* SnBr2I2 (C2/c), at 0.5 GPa: HSE06+D3(BJ) theoretical band gap 3.00 eV
* AcRuCoO6 (P312, No. 149): PET-OMat-S (machine-learned potential) mean atomic volume 13.4 Å^3/atom
* Al4GaN5 (I-4m2, No. 119): DFT (r2SCAN) conduction-band effective mass 0.38 m0
* HfV2SnS8 (P2/m, No. 10): optB86b-vdW net spin moment 0.15 μB/atom
* SrWF6 (Fm-3m, No. 225), starting from the Fm-3m structure: vdW-DF-cx theoretical band gap 0.00 eV
* NbSn2S5Se (P3m1, No. 156): rev-vdW-DF2 mean atomic volume 22.1 Å^3/atom
* Au5Zn4Ge (P4/mmm, No. 123): HISS density of states within about 0.2 eV of the Fermi energy 0.185 states/eV per atom
* CdAlAsTe (R3m): SevenNet-l3i5 (machine-learned potential) frequency of the lowest Γ-point optical mode (negative values denote imaginary frequencies) 43.75 1/cm
* Ce2STeH2 (P-3m1, No. 164): DFT-LDA mean atomic volume 17.6 Å^3/atom
* C10H24Cu2N4O8 (P-1, No. 2), P = 4 GPa: HSE12s (remark: not the ground state) net spin moment 0.04 μB/atom
* Ti3Mo4 (I4/mmm, No. 139): DFT (PBEsol) mean atomic volume 15.5 Å^3/atom
* FeAu (R-3m, No. 166), magnetic moments reversed on every other (10-11) plane: DFT (r2SCAN) mean atomic volume 15.6 Å^3/atom